Calculated properties

## pristine Mo(110), reaction C5H15N2Si* → CH3* + C4H12N2Si* at a full inhibitor layer of tris(dimethylamino)(methyl)silane (bound by SiMe(NMe2)3 → SiC5H15N2* + C2H6N*; 1.3 per nm²), 1.54 nm² surface unit cell
r²SCAN+rVV10 results
Bader charge of the reacting Si atom at the transition state: 1.50 e
Bader charge of the reacting C atom at the transition state: -0.57 e

## amorphous Si₃N₄ with surface densities of 4.3 NH₂ and 4.3 NH per nm², reaction Ru(acac)2(CO)2 → RuC12H14O6* (in which the surface's Si-N bond parts; Ru(acac)2(CO)2 = bis(acetylacetonato)dicarbonylruthenium), 2.33 nm² surface unit cell
r²SCAN+rVV10 results
remark: one patch of a glass that a learned potential made; the slab has a lower form
Bader charge of the reacting Si atom at the transition state: 3.13 e
Bader charge of the reacting N atom at the transition state: -1.66 e
Bader charge of the reacting C atom at the transition state: 0.86 e
Bader charge of the reacting O atom at the transition state: -1.15 e

## amorphous HfO₂ with 6.7 OH/nm², reaction O-[C4H12NSi]* + Hf(OiPr)4 → O-Hf(OiPr)3* + [C4H12NSi]OiPr (Hf(OiPr)4 = tetraisopropoxohafnium) at a full inhibitor layer of bis(dimethylamino)dimethylsilane (bound by SiMe2(NMe2)2 + H* → SiC4H12N* + C2H7N; 1.7 per nm²), 1.19 nm² surface unit cell
r²SCAN+rVV10 results
remark: one patch of a glass that a learned potential made
Bader charge of the reacting Si atom at the transition state: 3.06 e
Bader charge of the reacting Hf atom at the transition state: 2.68 e

## amorphous SiO₂ with 4.1 OH/nm², reaction C10H23Si* + H2O → C10H24OSi + H* at a full inhibitor layer of (dimethylamino)dimethyl(octyl)silane (bound by SiMe2(nOct)(NMe2) + H* → SiC10H23* + C2H7N; 2.8 per nm²), 1.45 nm² surface unit cell
r²SCAN+rVV10 results
remark: one patch of a glass that a learned potential made; the reference surface relaxed to a lower form; the slab has a lower form
Bader charge of the reacting Si atom at the transition state: 3.01 e
Bader charge of the reacting H atom at the transition state: 0.67 e